Computed values

Crystal & Symmetry & System & Theory & E$_f$ [eV] \\
\hline
Sn$_2$GeSi & R3m & Sn$_\text{Ge}^{0}$, 28-atom cell, μ$_i$ = μ$_i$(pure element) & PBEsol & 0.15 \\